DFT results

When RuIrNi4Al2C [P4/mmm] (+3.6% uniaxial strain along [110]) is calculated with LDA, the near-Fermi-level density of states (DOS, window half-width ≈ 0.4 eV) is 0.641 states/eV per atom.
When PdAuAl2 [P4/mmm] is calculated with PBEsol, the near-Fermi-level density of states (DOS, window half-width ≈ 0.4 eV) is 0.242 states/eV per atom and the E − E(P-3m1) is -107.2 meV/atom.